Relaxed structures from a DFT study of interstitial O near the interface of amorphous ZrO2 on amorphous Al2O3

They can include metastable forms and reference structures, such as a clean host or a free molecule. Learned potentials proposed many of the starting structures, and made any amorphous part.

A periodic cell (Al52O158Zr40), relaxed in r2SCAN:
250
Lattice="11 0 0 0 11 0 0 0 23.5601" pbc="T T T"
O 0.728 4.508 0.105
Zr 0.035 6.537 0.182
Zr 1.129 9.471 0.302
Zr 4.629 2.237 0.431
O 2.327 0.143 0.487
O 9.612 3.085 0.507
O 3.861 5.356 0.486
O 6.98 7.173 0.521
Zr 8.111 1.79 0.785
O 9.902 8.172 0.996
Zr 7.94 8.861 1.016
Zr 4.431 9.991 1.025
O 1.392 7.632 1.438
O 4.334 7.729 1.424
O 8.528 10.913 1.364
O 0.855 1.926 1.619
O 7.461 4.932 1.585
O 6.24 9.772 1.762
Zr 5.413 5.738 1.907
O 4.31 1.022 1.986
O 5.007 3.627 2.038
O 10.209 5.756 2.084
Zr 0.002 3.781 2.156
O 0.594 9.954 2.243
O 6.933 1.603 2.547
O 3.192 9.809 2.644
Zr 2.03 0.594 2.74
Zr 10.648 8.166 2.927
O 1.662 4.299 3.011
O 8.485 8.962 3.08
Zr 2.981 7.861 3.232
Zr 8.355 5.342 3.384
O 3.959 6.084 3.369
O 6.694 6.685 3.36
Zr 7.427 10.778 3.38
Zr 5.184 2.324 3.612
O 9.546 3.588 3.625
O 1.214 7.051 3.94
O 3.271 1.596 4.095
O 9.029 0.709 4.24
O 6.997 3.94 4.221
O 9.456 6.982 4.322
O 0.964 0.751 4.453
O 6.101 9.614 4.458
Zr 2.728 4.864 4.575
O 4.46 3.85 4.745
O 10.984 9.053 4.82
Zr 7.505 7.951 4.869
Zr 8.364 2.513 5.069
O 3.457 8.377 5.104
O 6.481 1.497 5.169
Zr 10.396 10.835 5.541
O 1.745 3.364 5.62
O 7.593 6.009 5.714
O 8.561 9.55 5.718
Zr 0.153 7.162 5.779
Zr 2.341 1.396 5.974
Zr 5.911 4.752 6
O 1.733 5.864 6.105
Zr 4.803 9.452 6.127
O 4.18 0.421 6.26
O 10.06 1.974 6.307
O 4.262 5.929 6.437
O 10.255 5.431 6.462
O 6.475 8.291 6.619
O 7.784 3.531 6.734
O 1.318 10.847 6.759
O 4.934 3.275 7.214
Zr 0.742 4.149 7.231
O 1.068 8.045 7.374
Zr 5.792 1.398 7.45
O 7.812 0.788 7.641
Zr 8.506 5.362 7.628
Zr 2.954 6.875 7.633
O 9.954 10.453 7.588
Zr 7.872 9.544 7.651
O 1.61 2.351 7.91
O 8.947 7.536 7.946
O 3.738 8.748 7.936
O 5.849 10.327 7.914
O 6.458 5.335 8.002
Zr 9.542 1.628 8.284
O 10.03 3.774 8.443
Zr 0.743 9.841 8.425
O 1.623 5.449 8.526
O 3.986 1.016 8.834
Zr 5.143 4.226 9.047
O 6.199 2.415 9.244
O 4.108 6.091 9.394
O 0.009 0.753 9.533
Zr 4.329 10.081 9.494
O 8.491 9.519 9.637
O 8.626 5.596 9.675
Zr 2.259 1.79 9.775
O 3.275 3.651 9.806
O 2.196 10.431 9.784
Zr 9.424 7.523 10.005
O 0.092 8.706 10.025
O 5.817 8.53 10.123
O 8.984 2.225 10.184
O 2.318 7.424 10.378
Zr 2.142 5.332 10.498
O 5.826 0.014 10.632
O 0.883 3.653 10.606
Zr 9.671 4.112 10.68
Zr 4.466 7.333 11.042
O 5.688 4.071 11.089
O 10.781 6.043 11.051
Zr 5.651 1.931 11.158
Zr 7.259 9.716 11.201
O 3.71 9.197 11.433
Zr 10.178 0.899 11.492
O 3.729 1.585 11.453
Zr 1.59 9.044 11.519
O 8.327 7.875 11.639
O 1.314 1.407 11.763
O 8.183 0.425 11.97
O 8.301 4.573 12.238
O 3.36 5.884 12.174
O 6.082 6.59 12.245
Al 6.561 4.888 12.325
O 10.935 10.112 12.274
O 10.263 2.795 12.353
Al 0.991 3.158 12.354
Al 0.202 6.429 12.786
Al 2.76 1.174 12.912
O 6.44 2.108 13.014
O 1.003 4.83 13.097
Al 7.32 7.517 13.126
O 6.797 9.232 13.17
O 2.096 10.408 13.394
Al 8.069 1.281 13.593
O 2.284 2.83 13.571
O 4.23 0.588 13.84
Al 2.944 6.407 13.829
O 9.8 0.706 13.861
O 9.752 5.952 13.884
O 6.672 4.643 14.085
O 8.747 6.978 14.137
O 3.509 8.126 14.14
Al 0.298 10.635 14.056
Al 8.474 4.468 14.159
Al 5.586 1.488 14.448
O 8.629 2.754 14.495
Al 3.535 9.98 14.455
O 4.446 5.821 14.696
O 6.979 0.428 14.794
Al 1.58 4.049 14.833
Al 6.771 9.64 14.915
O 0.855 1.166 15.047
O 6.606 7.511 14.959
Al 10.244 2.096 15.06
Al 4.83 7.547 15.245
Al 5.459 4.567 15.342
O 2.019 5.785 15.261
O 10.86 3.819 15.407
O 10.812 9.609 15.405
O 5.07 9.508 15.506
O 5.227 2.779 15.613
O 8.21 9.195 15.848
O 8.447 5.154 15.952
Al 8.236 7.31 15.98
O 3.006 10.781 15.971
Al 2.147 1.315 16.233
O 2.387 3.156 16.18
O 9.679 1.22 16.501
O 9.973 7.063 16.485
Al 9.316 10.419 16.545
Al 10.262 5.188 16.572
Al 0.042 8.438 16.712
O 4.232 7.299 16.889
Al 2.304 6.246 17.006
O 5.855 4.882 17.077
Al 4.304 10.285 17.181
Al 5.52 2.363 17.381
O 1.616 7.901 17.357
O 5.305 0.683 17.536
Al 7.653 4.689 17.508
O 0.743 5.47 17.519
O 7.255 2.853 17.569
O 7.359 7.101 17.607
Al 8.548 1.678 17.739
O 8.018 0.012 17.789
O 10.342 9.699 17.823
O 2.446 1.522 17.944
Al 2.509 3.365 17.969
Al 5.617 7.573 17.963
O 9.585 4.371 18.095
O 3.18 5.141 18.109
O 5.511 9.293 18.16
O 2.958 10.057 18.413
O 4.39 3.123 18.592
Al 4.89 4.942 18.637
Al 6.829 10.269 18.813
Al 2.116 8.642 18.883
O 1.132 3.532 19.133
Al 0.13 5.047 19.199
O 9.171 2.04 19.322
O 7.617 5.122 19.259
O 5.314 6.556 19.335
Al 8.028 6.974 19.393
Al 10.664 10.361 19.429
Al 2.645 0.497 19.455
O 9.751 6.854 19.64
O 7.647 8.865 19.6
O 0.823 0.615 19.755
Al 8.8 3.823 19.761
O 0.67 8.976 19.855
O 6.669 0.414 20.245
O 1.105 6.21 20.212
O 3.034 7.9 20.17
Al 0.939 2.296 20.378
O 5.312 4.41 20.434
O 2.699 1.994 20.48
Al 3.935 3.199 20.582
Al 0 7.541 20.616
O 9.413 10.754 20.578
Al 8.242 1.253 20.679
O 10.229 4.229 20.735
O 3.716 10.639 20.764
O 7.787 3.002 20.994
Al 2.684 6.295 21.009
Al 5.78 6.06 21.106
O 7.286 6.993 21.117
Al 7.236 8.728 21.308
Al 3.961 8.893 21.34
Al 5.258 0.288 21.432
O 2.957 4.525 21.354
O 5.029 2.208 21.591
O 5.65 9.371 21.65
Al 6.352 3.442 21.809
O 4.39 6.934 21.881
O 0.413 2.4 22.089
O 0.093 8.063 22.321
Al 9.468 10.615 22.334
O 8.421 1.014 22.466
Al 10.33 3.853 22.539
O 6.44 5.056 22.512
O 8.334 9.28 22.572
O 2.03 6.392 22.736
O 9.404 5.5 22.935
O 3.152 8.881 23.031
O 0.025 10.94 23.043
Al 2.503 4.543 23.126
O 5.113 0.343 23.222
O 2.756 2.772 23.436
Al 1.265 1.53 23.451
O 6.556 2.718 23.487
Al 7.74 5.675 23.516
Al 3.537 7.078 23.502

A periodic cell (Al104O317Zr80, charge +2), relaxed in HSE06:
501
Lattice="11 11 0 -11 11 0 0 0 23.5601" pbc="T T T"
O 0.712 4.513 0.113
O 0.72 15.512 0.135
Zr 0.011 6.533 0.186
Zr 0.008 17.529 0.217
Zr 1.12 9.476 0.292
Zr 1.132 20.483 0.301
Zr -6.383 13.234 0.431
Zr 4.625 13.231 0.442
O -1.397 3.067 0.515
O 3.856 5.375 0.507
O -4.04 7.168 0.523
O 6.935 7.185 0.516
O 2.313 11.14 0.52
O -8.685 11.157 0.494
O -1.388 14.06 0.528
O 3.875 16.363 0.5
Zr -2.898 12.79 0.778
Zr 8.094 12.784 0.783
O -1.153 8.131 1.003
Zr -3.081 8.84 0.996
Zr 7.904 8.856 1.041
Zr -6.59 10.006 1.027
Zr 4.401 10.007 1.058
O -1.194 19.079 1.057
O -6.693 7.73 1.449
O 1.331 7.659 1.431
O -2.518 10.907 1.361
O 8.476 10.911 1.378
O 4.291 7.74 1.462
O 1.314 18.666 1.456
O 0.853 1.927 1.631
O -3.57 4.938 1.585
O -3.566 15.955 1.581
O 0.865 12.922 1.652
O -4.784 9.75 1.753
O 6.203 9.772 1.782
Zr -5.607 5.73 1.93
Zr 5.401 5.739 1.917
O -6.671 12.018 1.987
O 4.292 12.024 2.001
O -6.004 14.62 2.043
Zr -0.027 3.775 2.146
O -0.817 5.715 2.071
O 4.992 14.625 2.052
O -0.811 16.686 2.095
O 0.566 9.971 2.224
Zr -0.004 14.77 2.182
O 0.55 20.981 2.224
O 6.917 12.615 2.549
O -7.856 9.809 2.615
O -4.041 12.619 2.586
O 3.169 9.804 2.694
Zr -8.996 11.591 2.743
Zr 2.016 11.581 2.759
Zr -0.358 8.208 2.903
Zr -0.357 19.215 2.934
O 1.632 4.28 3.016
O -2.528 8.959 3.077
O 8.453 8.99 3.102
O 1.624 15.295 3.085
Zr 2.987 18.87 3.243
Zr 2.982 7.857 3.27
Zr -3.585 10.754 3.311
Zr -2.656 5.337 3.355
O 3.939 6.076 3.383
O -4.302 6.67 3.377
Zr 7.398 10.79 3.375
Zr -2.642 16.34 3.357
O 3.937 17.079 3.382
O -4.3 17.679 3.362
O -1.481 3.578 3.611
Zr -5.815 13.32 3.604
Zr 5.176 13.332 3.615
O -1.478 14.56 3.626
O 1.195 7.092 3.905
O 1.212 18.11 3.944
O -7.722 12.564 4.101
O 3.261 12.592 4.111
O -3.995 14.945 4.211
O 6.997 14.951 4.234
O -1.551 6.971 4.304
O -2.037 11.632 4.307
O 8.997 11.697 4.264
O -1.546 17.985 4.309
Zr 2.724 4.807 4.541
O -4.833 9.642 4.499
O 6.095 9.62 4.479
O -10.037 11.731 4.46
O 0.976 11.71 4.5
Zr 2.738 15.86 4.598
O -6.53 14.84 4.732
O -0.015 9.058 4.793
O 4.464 14.848 4.763
O -0.036 20.063 4.835
Zr -3.488 7.946 4.879
Zr 7.511 7.955 4.863
O -7.469 8.415 5.066
Zr -2.652 13.492 5.056
Zr 8.34 13.512 5.052
O 3.474 8.304 5.173
O 6.467 12.504 5.157
O -4.558 12.566 5.242
Zr 10.378 10.836 5.548
O 1.742 3.336 5.624
Zr -0.625 10.802 5.556
Zr 0.126 7.149 5.718
O 8.565 9.526 5.748
O 1.78 14.362 5.674
O -3.423 17.021 5.721
O -3.43 6.019 5.758
O -2.359 9.426 5.81
Zr 0.165 18.172 5.769
O 1.709 5.849 6.025
Zr -8.656 12.374 5.963
Zr 2.352 12.402 5.964
Zr -5.059 15.707 5.972
Zr 5.902 15.737 6.024
Zr 4.82 9.446 6.135
O 1.744 16.881 6.1
Zr -6.166 9.453 6.157
O -0.958 1.962 6.309
O -6.819 11.412 6.325
O 4.184 11.414 6.286
O -0.964 12.908 6.292
O -0.75 5.439 6.481
O 4.254 5.849 6.478
O -0.72 16.454 6.495
O 4.255 16.907 6.485
O -4.506 8.308 6.637
O 6.467 8.296 6.612
O -3.202 3.532 6.717
O -3.211 14.563 6.696
O 1.387 10.824 6.809
O -9.697 10.858 6.768
Zr 0.723 4.126 7.199
O 4.959 14.232 7.23
O -6.043 14.253 7.196
O 1.019 8.046 7.319
Zr 0.755 15.149 7.253
O 1.082 19.056 7.365
Zr 2.932 6.884 7.49
Zr -5.172 12.385 7.452
Zr 5.775 12.354 7.464
Zr -2.514 5.333 7.608
O -0.978 10.401 7.614
O 9.955 10.46 7.598
O 7.792 11.766 7.634
Zr -2.494 16.368 7.587
Zr -3.092 9.498 7.691
Zr 7.877 9.517 7.658
O -3.146 11.751 7.682
Zr 2.947 17.874 7.664
O 1.645 2.355 7.911
O -7.226 8.735 7.938
O 3.692 8.74 7.932
O -5.121 10.327 7.949
O 5.839 10.288 7.95
O 1.589 13.323 7.944
O -2.073 18.549 7.932
O -4.549 5.276 8.019
O -2.119 7.474 8.03
O -4.557 16.34 8.002
Zr -1.473 1.594 8.262
Zr -1.388 12.562 8.278
O -0.961 3.747 8.446
Zr 0.861 9.841 8.386
O -0.951 14.72 8.413
Zr 0.755 20.844 8.425
O 1.612 5.462 8.457
O 1.621 16.447 8.52
O 3.979 11.923 8.895
O -6.936 12.043 8.926
Zr -5.884 15.239 8.972
Zr 5.147 15.175 9.066
O -4.789 13.487 9.229
O 6.169 13.335 9.268
O 3.946 6.203 9.418
O 4.131 17.038 9.429
O 0.024 0.76 9.52
Zr 4.354 9.974 9.521
Zr -6.65 10.072 9.505
O 0.056 11.652 9.546
O 8.496 9.515 9.645
O -2.339 16.58 9.61
O -2.435 5.52 9.685
O -2.413 9.439 9.7
O -8.778 10.465 9.738
O 3.256 3.684 9.77
Zr -8.753 12.733 9.758
Zr 2.306 12.759 9.791
O 3.26 14.629 9.774
O 2.219 10.366 9.894
Zr -1.548 18.51 9.966
O 0.111 19.698 10.026
Zr -1.691 7.379 10.051
O 1.576 7.68 10.091
O 0.303 8.371 10.089
O 5.926 8.466 10.11
O -1.956 13.163 10.14
O -2.035 2.181 10.157
O -5.186 8.55 10.159
O 2.331 18.41 10.267
Zr 2.138 5.276 10.386
Zr 2.184 16.333 10.475
O 0.897 3.673 10.605
Zr -1.326 15.077 10.62
Zr -1.374 4.028 10.666
O -5.165 11.021 10.693
O 0.874 14.742 10.655
O 5.749 10.89 10.8
Zr -6.541 7.317 11.039
O -5.4 15.167 11.043
O -0.335 6.015 11.104
Zr 4.785 7.147 11.057
Zr -5.432 12.949 11.077
O 5.685 15.014 11.086
O -0.332 17.078 11.098
Zr -3.72 9.716 11.225
Zr 7.322 9.679 11.247
Zr 5.674 12.86 11.172
O 3.712 8.839 11.29
O -7.34 9.156 11.408
O -7.33 12.649 11.445
Zr -0.797 0.859 11.475
Zr -0.793 11.898 11.478
O 3.748 12.647 11.48
O -2.528 18.901 11.643
Zr 1.566 19.943 11.561
O 1.292 1.405 11.745
O -2.729 7.825 11.664
Zr 1.665 9.09 11.723
O 1.336 12.449 11.766
O 3.211 6.108 12.016
O -2.757 11.386 11.972
O 8.193 11.417 11.955
O -2.716 4.549 12.247
O 6.311 6.521 12.246
O -4.956 6.558 12.229
O -2.679 15.429 12.157
O 3.249 16.949 12.18
O -0.754 2.782 12.285
Al 0.978 3.136 12.348
Al -4.46 4.855 12.318
O -0.009 10.117 12.293
O -0.76 13.751 12.284
Al -4.383 15.763 12.301
O -0.051 21.109 12.274
Al 0.937 14.198 12.38
Al 0.066 6.233 12.804
Al -8.255 12.182 12.912
Al 2.779 12.272 12.938
O -4.561 13.15 12.901
Al -0.196 17.282 12.864
O 1.235 7.521 13.012
O 6.478 13.136 13.001
O 1.143 18.48 12.997
O 0.976 4.783 13.114
Al -3.756 7.495 13.163
O 7 9.108 13.21
O -4.219 9.227 13.163
O 0.735 15.809 13.225
Al -3.366 18.367 13.172
O -8.905 10.468 13.412
O 2.173 10.459 13.392
Al -2.899 12.346 13.541
O 2.252 2.817 13.575
Al 8.109 12.322 13.556
O 2.25 13.92 13.571
O -1.85 17.317 13.699
Al 2.84 6.601 13.763
O -6.752 11.621 13.796
O 9.838 11.751 13.823
Al 2.73 17.588 13.8
O -1.333 5.978 13.914
O 4.262 11.659 13.855
O -1.17 11.752 13.854
O -4.368 4.684 14.087
O -2.252 7.037 14.139
O 3.617 8.21 14.111
Al 0.306 10.688 14.091
O -4.331 15.609 14.063
Al 0.317 21.672 14.066
Al -2.583 4.473 14.184
O -7.505 8.21 14.162
Al -2.542 15.56 14.174
Al -5.403 12.549 14.371
O -2.358 2.774 14.488
Al -7.451 10.039 14.465
Al 3.631 10.027 14.474
Al 5.634 12.543 14.458
O -2.344 13.82 14.459
O 4.434 5.866 14.559
O -4.013 11.489 14.718
O 4.342 16.87 14.671
Al 1.577 4.076 14.83
O 7.032 11.461 14.751
O 6.809 7.317 14.921
Al -4.243 9.705 14.892
Al 6.869 9.696 14.876
Al 1.528 15.104 14.867
O -4.431 7.499 14.956
O 0.834 1.188 15.097
Al -0.758 2.118 15.086
O 0.872 12.19 15.065
Al -0.769 13.128 15.086
O 2.009 5.839 15.218
Al 4.95 7.538 15.167
Al -6.217 7.557 15.236
Al -5.575 15.615 15.295
Al 5.381 15.641 15.32
O 1.93 16.85 15.273
O -0.148 3.846 15.416
O -0.187 9.626 15.402
O -0.2 20.643 15.403
O 5.197 9.5 15.455
O -5.919 9.56 15.509
O -0.177 14.845 15.488
O -5.787 13.811 15.563
O 5.215 13.843 15.58
O -2.816 9.224 15.823
O 8.231 9.176 15.864
O -2.581 5.173 15.956
Al -2.795 7.344 15.986
O 3.058 10.792 15.972
O -7.969 10.85 15.969
O -2.558 16.215 15.982
Al -2.784 18.311 16.111
O 2.388 3.2 16.177
Al 2.178 12.335 16.24
Al -8.849 12.362 16.24
O 2.366 14.185 16.189
O -1.02 18.088 16.405
O -1.051 7.09 16.482
Al -1.707 10.43 16.546
O -1.358 12.227 16.492
O 9.622 12.227 16.493
Al -0.774 5.202 16.584
Al 9.319 10.431 16.563
Al -0.752 16.197 16.637
Al 0.03 8.457 16.716
Al 0.044 19.468 16.701
O 4.35 7.334 16.813
O -6.784 7.33 16.891
Al 2.24 6.251 16.973
O -5.156 15.898 17.044
Al 2.268 17.274 17.016
O 5.815 15.899 17.069
Al -6.694 10.326 17.185
Al 4.331 10.324 17.208
O 1.619 7.921 17.347
Al -5.508 13.4 17.341
Al 5.491 13.433 17.349
O 5.283 11.755 17.439
O 1.599 18.933 17.37
Al -3.387 4.713 17.507
O 0.708 5.494 17.516
O -3.766 13.862 17.54
Al -3.37 15.673 17.514
O -3.662 7.115 17.608
O -5.702 11.723 17.554
O 7.232 13.88 17.554
O 0.706 16.523 17.58
Al -2.489 12.679 17.736
Al 8.493 12.679 17.737
O -3.641 18.142 17.68
O -0.666 9.724 17.816
O -3.003 11.012 17.785
O 8.007 10.997 17.805
O -0.654 20.711 17.831
O 2.429 12.536 17.95
O -8.571 12.562 17.946
Al 2.505 3.403 17.969
Al -5.404 7.598 17.962
Al 5.618 7.62 17.981
Al 2.492 14.382 17.983
O -1.434 4.391 18.104
O 3.165 5.192 18.064
O -1.441 15.375 18.121
O 3.149 16.163 18.102
O -5.508 9.318 18.166
O 5.527 9.346 18.193
O -8.062 10.086 18.408
O 2.962 10.072 18.419
Al 4.868 4.98 18.607
O -6.631 14.171 18.56
O 4.361 14.152 18.585
Al 4.854 15.968 18.633
Al -4.189 10.282 18.821
Al 2.107 8.658 18.887
Al 6.878 10.243 18.881
Al 2.099 19.672 18.899
O 1.135 3.571 19.139
Al 0.105 5.067 19.208
O 1.121 14.551 19.153
O -1.875 2.047 19.311
O -3.405 5.132 19.259
O -5.706 6.572 19.332
O 5.294 6.58 19.335
O -1.873 13.042 19.316
O -3.407 16.117 19.263
Al 0.116 16.064 19.254
Al -2.99 6.982 19.397
Al -0.346 10.38 19.429
Al -8.371 11.527 19.447
Al -0.341 21.382 19.442
Al 2.631 11.512 19.462
Al -2.985 17.954 19.451
O -3.371 8.873 19.598
O -1.266 6.852 19.654
O 7.66 8.847 19.665
O -1.258 17.836 19.688
Al -2.22 3.829 19.756
O 0.648 8.984 19.844
O -10.191 11.645 19.754
O 0.812 11.632 19.767
Al -2.217 14.819 19.773
O 0.646 19.987 19.877
O 1.087 6.223 20.228
O 3.007 7.92 20.19
O 3.003 18.918 20.191
O -4.346 11.417 20.259
O 6.661 11.417 20.265
O 1.085 17.218 20.276
Al 0.935 2.33 20.379
Al 0.937 13.313 20.398
O -5.711 15.425 20.422
O 5.29 15.421 20.43
O -8.307 13.021 20.472
O 2.694 13.009 20.481
Al -0.017 7.554 20.621
O -1.599 10.762 20.579
O 9.402 10.769 20.587
Al -7.081 14.229 20.589
Al 3.92 14.22 20.596
O -0.782 4.209 20.734
Al -2.776 12.255 20.686
Al 8.231 12.266 20.691
Al -0.012 18.555 20.655
O 3.699 10.65 20.776
O -7.308 10.655 20.765
O -0.786 15.205 20.756
Al 2.659 6.315 21.034
O -3.231 14.002 21.005
O 7.778 14.01 21.006
Al 2.672 17.312 21.047
Al -5.235 6.065 21.098
Al 5.741 6.058 21.113
O -3.737 7.008 21.115
O -3.742 17.977 21.154
Al -3.788 8.742 21.3
Al -7.059 8.913 21.343
O 2.945 4.548 21.374
Al 7.212 8.711 21.36
Al 3.941 8.907 21.355
Al -5.767 11.296 21.431
Al 5.239 11.292 21.446
O 2.946 15.539 21.382
O -5.372 9.384 21.645
O -5.995 13.228 21.605
O 5.012 13.22 21.608
O 5.632 9.379 21.657
Al -4.662 14.442 21.816
Al 6.34 14.445 21.813
O -6.627 6.94 21.881
O 4.364 6.947 21.891
O 0.415 2.405 22.098
O 0.425 13.404 22.116
O 0.079 8.062 22.332
Al -1.543 10.615 22.331
Al 9.452 10.613 22.341
O 0.075 19.066 22.369
Al -0.683 3.848 22.545
O -4.569 5.059 22.5
O -2.579 12.019 22.472
O 8.411 12.015 22.477
O -4.594 16.05 22.52
O -2.692 9.29 22.573
O 8.316 9.282 22.607
Al -0.675 14.848 22.568
O 2.014 6.402 22.765
O 2.026 17.402 22.785
O -1.612 5.49 22.941
O -7.848 8.892 23.049
O 0.012 10.926 23.047
O -1.613 16.491 22.957
Al 2.495 4.558 23.144
O 3.143 8.895 23.054
O 0.011 21.921 23.05
O -5.923 11.346 23.219
O 5.075 11.341 23.237
Al 2.499 15.554 23.151
Al 1.265 1.55 23.463
O 2.755 2.789 23.455
Al -3.279 5.671 23.513
Al 3.525 7.091 23.521
Al 1.271 12.546 23.481
O -4.457 13.702 23.497
O 6.541 13.712 23.495
O 2.761 13.781 23.466
Al -3.289 16.693 23.506
Al 3.55 18.082 23.509
